Simulation summary

[r2SCAN] CsMgF3 [Pm-3m], (100) surface: surface formation energy = 0.39 J/m²
[r2SCAN] Ir3Ti2Li [P-3m1, no. 164], (11-21) facet: surface formation energy = 2.74 J/m²
[r2SCAN] Bi2RuZr6 [P-62m, no. 189], (11-20) facet: surface formation energy = 1.33 J/m²
[r2SCAN] murdochite-type MnMg6O8, (100) facet: surface formation energy = 1.14 J/m²